Computed values

When the (110) AuNi₄Er surface (No. 216) (terminated by a half layer of Ni over ErNi₂Au) is calculated with r2SCAN, the surface energy is 1.98 J/m2.